{"compound": "gaseous AuCl(NH3)⁺", "system": "doublet, cation of: amminechlorogold", "method": "ωB97X-D3(BJ)", "distance between Au and Cl [Å]": 2.198, "distance between Au and N [Å]": 2.085, "Cl–Au–N valence angle [degrees]": 180}
{"compound": "W", "space_group": "Im-3m", "system": "F trapped at a vacancy, F next to 5 W, including the vacancy's formation, F taken from HF with release of H2", "method": "RPBE on rescaled r2SCAN geometries", "remark": "not checked against measurements", "heat of solution without zero-point correction [eV]": 5.17, "E_sol incl. r2SCAN ZPE [eV]": 5.10}
{"compound": "NbSi2", "space_group": "P6222", "system": "0.2 at.% excess Si", "method": "r2SCAN + transition-state theory with r2SCAN vibrations", "remark": "this method missed its lab check on diffusion in compounds; a lower path may exist", "E_a of the formula-unit net-transport diffusivity (not tracer) at 300 °C, ⊥ c [eV]": 4.36, "log10 D of whole formula units (D in cm²/s, net transport, not tracer) at 100 °C, perpendicular to the c axis": -61.9, "log10 D of whole formula units (D in cm²/s, net transport, not tracer) at 300 °C, perpendicular to the c axis": -41.2, "log10 D of whole formula units (D in cm²/s, net transport, not tracer) at 400 °C, perpendicular to the c axis": -35.6, "frequency factor for net diffusion of entire formula units perpendicular to the c axis (not tracer diffusion) [cm²/s]": 0.001, "basal-plane activation volume for net diffusive transport of whole formula units (not tracer diffusion) [atomic volumes]": 0.86}
{"compound": "amorphous phase of Ta2O5", "system": "reaction Ta-O + H2 → Ta-H + H-O of one molecule with one Ta-O bond, at the bond giving the lowest saddle point located", "method": "r2SCAN+rVV10", "remark": "barely checked against measurements; a learned potential made the glass; probably about 0.2 eV too low, to judge by coupled cluster on molecules; the search is unsure in glasses with a metal; reducing the cations instead may be far more favourable; the attacked bond doesn't fully break", "barrier height from the molecule's lowest-energy configuration adjacent to the bond [eV]": 0.73}
{"compound": "aq. reaction producing ZrF3Cl + Zr(OH)4 from HCl + Zr(OH)3(OZrF3)", "system": "1 mol dm⁻³ in pure water, undissociated forms, no explicit solvent", "method": "ωB97M-V/SMD//B3LYP-D4", "remark": "checked against only a few measurements", "Gibbs free energy of reaction at 25 °C [kJ mol⁻¹]": -3.2, "E_el(products) − E_el(reactants) [kJ mol⁻¹]": 6.1}
{"compound": "uncovered (111) face of CoSi2 with a terminal silicon–cobalt–silicon trilayer", "system": "surface Co atom (bonded to 7 Si; 0.7 Å below the surface's top heavy atom; one of 9 alike)", "method": "r2SCAN on r2SCAN+rVV10 geometries", "ground-state q_Bader(Co) [e]": -1.11, "Bader charge on core-ionised Co, counting the hole's positive charge [e]": -0.82}
{"compound": "non-crystalline In–Ga–Zn oxide with [In]:[Ga]:[Zn] = 5:1:3", "system": "O atom (bonded to 1 In, 1 Ga and 1 Zn; 2.67 Å from the defect) at interstitial H (charge +1; as a hydroxyl; nearest metals Zn at 2.2 Å, Ga at 2.4 Å, In at 2.5 Å, In at 2.8 Å and In at 2.9 Å)", "method": "r2SCAN meta-GGA", "remark": "such values missed their lab check; a learned potential made the glass", "¹⁷O quadrupole coupling constant (C_Q) [MHz]": 5.02, "EFG asymmetry parameter η": 0.43}
{"compound": "Ce in place of Al at the 180° domain wall on (10-10) in wurtzite AlN", "system": "the zigzag inversion boundary IDB*, charge +1, one defect per 93 Å² of wall, wall moving held flat", "method": "LDA on r2SCAN+rVV10 geometries", "remark": "not checked against measurements; uncorrected for its images' field, which can attract the wall", "ΔE‡ of the domain-wall step through the defect, easier direction [eV]": 2.720, "barrier to the wall stepping through the defect in the less favourable direction [eV]": 2.861, "highest overall energy barrier for domain-wall motion past the defect in the easier direction [eV]": 3.088, "overall barrier to wall passage through the defect, higher-barrier direction [eV]": 3.127}
{"compound": "non-crystalline InGaZnO4 formed by cooling at 270 kelvin per picosecond", "system": "O atom (bonded to 2 In and 1 Zn; 2.84 Å from the defect) at an O vacancy (charge 0; the missing O was bonded to 2 In and 1 Ga; nearest metals Ga at 1.7 Å, In at 2.0 Å, In at 2.5 Å, Zn at 2.9 Å and In at 3.0 Å)", "method": "HSE06 on r2SCAN geometries", "remark": "such values missed their lab check; a learned potential made the glass", "¹⁷O quadrupole coupling constant (C_Q) [MHz]": 5.04}
{"compound": "the aqueous cleavage of the Si-Sn bond of SiH2(OH)-SnH3 (a cluster model of SiGeSn) by HF2⁻", "system": "3 further explicit waters, etchant at 1 mol/L, direct path with no adduct", "method": "ωB97M-V/SMD//B3LYP-D4", "remark": "this method missed its lab check; in ωB97M-V/SMD it lies below a neighboring minimum, so is no barrier from that side", "G(TS3, H transfer) − G(isolated reactants) at 25 °C [kJ mol⁻¹]": -12.1}
{"compound": "the reaction cyclo[CCCH2CH2CCHCH2CH]* → cyclo[CCCH2CH2CCCH2CH]* + H* on Ir(111)", "method": "rev-vdW-DF2", "C-H separation at the saddle point for the dissociating bond [Å]": 1.39, "transition-state imaginary-mode wavenumber with immobile slab atoms, sign dropped [cm-1]": 592, "net adsorbate charge at the transition state from Bader analysis [e]": -0.50, "change in forward activation energy on including zero-point energy [eV]": -0.12}
{"compound": "rutile TiO2 with 1 N_O and 1 H_i per 16-f.u. cell", "system": "lowest-energy configuration in the search, zero-stress geometry, symmetry Cm, a ≤ b along the parent rutile axes", "method": "DFT (PBEsol)", "remark": "not checked against measurements; the rutile cell can't hold a distortion that may lower it; the cell is polar, so this may be a frozen ferroelectric's response; undoped rutile TiO2 comes out much too soft; includes local shifts around the defects", "ionic polarisation using formal charges [μC cm⁻²]": 11.1}